Calculated properties

DFT-LDA gives a (110)-oriented surface of AgCu9 in P4/mmm (thickness t = 5.5 Å) a work function of 4.7 eV.

rev-vdW-DF2 predicts that In2CoNiSb2 in R3m has a density of states N(E) averaged over approximately EF ± 0.2 eV of 0.388 states/eV per atom.

DFT (PBEsol) predicts that a neutral vacant cadmium site (site 3 of 4) in ordered CdS0.5Se0.5 in Cm (periodic cell with 32 atoms) has a computed widest band gap in the vicinity of the Fermi level of 0.869 eV and a computed occupied-unoccupied gap of 0.000 eV.

DFT (PBEsol) predicts that TaNb3C2N2 in P-6m2 has an elastic tensor component C33 of 646.9 GPa, an elastic tensor component C44 of 131.0 GPa, a Voigt-Reuss-Hill Poisson ratio ν_VRH of 0.279, a longitudinal sound velocity vl (polycrystalline) of 7.493 km s⁻¹, a shear sound speed (polycrystalline) of 4.147 km s⁻¹ and a ΘD (elastic) of 624.5 K.

r2SCAN meta-GGA gives a neutral magnesium antisite on the nickel site in MgNi in P6_3/mmc (Ni-rich limit, 36-atom supercell) an E_form of 0.9 eV.

DFT (PBEsol) predicts that Sc8AsP3Sb4 in I4/mmm has a compression modulus of 84 GPa.

HSE06 hybrid DFT predicts that a (110) film of LaPtAs (about 7 Å thick (on the ordered crystal's own axes)) has a computed bandgap of 0.3 eV.

optB86b-vdW predicts that NbNi2 in Cmcm has a computed bandgap of 0.0 eV.